reaction Ti(CH3CH(CH3)O)4(NH2)* → Ti(CH3CH(CH3)OH)(CH3CH(CH3)O)3(NH)* on N/Ti-terminated TiN(100) by r2SCAN+rVV10//rev-vdW-DF2 (remark: the same calculation in rev-vdW-DF2 missed its lab check) -> activation barrier from the adsorbed reactant 1.66 eV
formation of cyclo[CH$_{2}$CH$_{2}$CHCHCH]* and H* from cyclo[CH$_{2}$CH$_{2}$CH$_{2}$CHCH]* on the RhAl(110) facet with Al/Rh termination by r2SCAN+rVV10//rev-vdW-DF2 (remark: the same calculation in rev-vdW-DF2 missed its lab check) -> activation barrier from the adsorbed reactant 0.80 eV, energy of the transition state relative to the gas-phase reactant -0.59 eV
CHOH(ads) → HCO(ads) + H(ads) on Si-terminated IrSi(011) (axes b < a < c) by rev-vdW-DF2 (remark: this method missed its lab check) -> activation barrier from the adsorbed reactant 0.61 eV
loss of one H atom from adsorbed CH$_{3}$CH$_{2}$CH$_{2}$ to the surface, forming CH$_{3}$CHCH$_{2}$* and H*, on Si-terminated WSi$_{2}$(112) in the tetragonal phase by rev-vdW-DF2 (remark: this method missed its lab check; the barrier may be too low, as DFT didn't follow the whole path) -> activation barrier from the adsorbed reactant 1.74 eV
CHCO* → CH* + CO* on Rh(211) by rev-vdW-DF2 (remark: this method missed its lab check) -> activation barrier from the adsorbed reactant 0.64 eV
*HN(CH$_{3}$)$_{2}$ → *CH$_{3}$NHCH$_{2}$ + *H over Mo(110) by optB88-vdW//rev-vdW-DF2 (remark: the same calculation in rev-vdW-DF2 missed its lab check) -> activation barrier from the adsorbed reactant 0.70 eV, energy of the transition state relative to the gas-phase reactant -0.65 eV
*CH$_{3}$C(CH$_{3}$)OH → *CH$_{3}$C(CH$_{3}$)O + *H over Co(0001) by RPBE//rev-vdW-DF2 -> activation barrier from the adsorbed reactant 0.77 eV
SiI$_{3}$CH$_{2}$CHCH$_{2}$_ads → SiI$_{2}$CH$_{2}$CHCH$_{2}$_ads + I_ads on silicon-terminated NiSi$_{2}$(111) by r2SCAN+rVV10//rev-vdW-DF2 (remark: the same calculation in rev-vdW-DF2 missed its lab check) -> activation barrier from the adsorbed reactant 0.61 eV, energy of the transition state relative to the gas-phase reactant -0.83 eV